First-principles data

When LiAg3Si2O6 [Pca21] (temperature: 150) is calculated with r2SCAN+rVV10, the c-axis κ_lat at 150 K from first-principles Boltzmann transport (r²SCAN) is 1.37 W/m·K.